Relaxed structures from a DFT study of the gas-phase addition Nb((CH3)3CN)(N(CH3)2)3 + SiH4 → Nb((CH3)3CNH)(N(CH3)2)3(SiH3)

They can include metastable forms and fragments. Learned potentials proposed many of the starting structures.

A free molecule (10 C, 31 H, 4 N, 1 Nb and 1 Si atoms, singlet), relaxed in ωB97X-D3(BJ):
47
pbc="F F F"
Nb -0.553 -0.123 0.006
C 2.941 0.597 -2.249
H 2.309 1.465 -2.49
H 3.988 0.937 -2.191
H 2.864 -0.123 -3.081
C 2.493 -0.053 -0.929
C 3.429 -1.23 -0.606
H 4.478 -0.898 -0.53
H 3.144 -1.7 0.346
H 3.37 -1.997 -1.396
C 2.574 0.984 0.197
H 2.287 0.541 1.162
H 3.602 1.369 0.287
H 1.904 1.835 -0.002
N 1.114 -0.555 -1.082
H 1.102 -1.197 -1.863
C -0.139 -0.008 2.997
H -0.631 0.956 2.802
H 0.809 0.196 3.531
H -0.793 -0.584 3.68
N 0.097 -0.722 1.761
C 0.756 -2 1.951
H 0.903 -2.503 0.984
H 1.748 -1.872 2.428
H 0.155 -2.668 2.597
C -1.202 2.784 0.426
H -0.442 3.571 0.597
H -2.114 3.277 0.037
H -1.461 2.336 1.396
N -0.719 1.773 -0.493
C -0.432 2.305 -1.813
H 0.352 3.086 -1.768
H -1.334 2.763 -2.261
H -0.085 1.505 -2.48
C -3.593 0.349 -0.195
H -3.207 1.142 -0.849
H -4.319 0.8 0.508
H -4.144 -0.374 -0.824
N -2.508 -0.283 0.542
C -3.031 -1.362 1.367
H -3.775 -0.97 2.087
H -3.536 -2.14 0.762
H -2.223 -1.845 1.933
Si -1.401 -1.983 -1.593
H -0.497 -2.371 -2.725
H -1.531 -3.222 -0.754
H -2.749 -1.784 -2.209
